Task: estimate the v2-sregTM result for Ti₅C₂N₃ in Immm (ε_biax = +3% in the (001) plane).
Answer: average DOS within approximately ±0.2 eV of the Fermi level 0.362 states/eV per atom